DFT results

We ran SevenNet-l3i5 (machine-learned potential) on the indium gallium antimonide InGa4Sb5 (space group Imm2) and found that its K0 is 27 GPa.